S diffusion along the coincidence interface of Cu(111) with Al-terminated α-Al2O3(0001), matched at 13:4 surface cells, rotated by 13.9°, Al2O3 strained by -4.2% and -4.2% by RPBE (remark: the same calculation in r2SCAN missed its lab check; an idealized interface; metastable, as the host can rebuild around the defect; the cell's two interfaces act on each other across the thin layer) -> migration barrier of the S interstitial or interstitialcy (along [-101]) 0.67 eV, migration barrier of the S interstitial or interstitialcy (along [1-21]) 0.67 eV